{"compound": "clean (010)-oriented NiSi surface (Pnma convention, b shorter than a and c)", "system": "surface Ni atom (bonded to 4 Si, and to W of the adsorbate; 0.1 Å above the adsorbate-free surface's top heavy atom) beside intact adsorbed W(NtBu)2(NMe2)2, surface concentration Γ = 0.44 nm⁻²", "method": "r2SCAN+rVV10", "remark": "the thin slab distorts; the surface is metastable, as it has a lower form; partly dissociated, with a bond stretched by over 18%", "min. Ni-Si bond distance [Å]": 2.23, "max. Ni-Si bond distance [Å]": 2.33, "nickel–tungsten bond distance to the adsorbate [Å]": 2.53}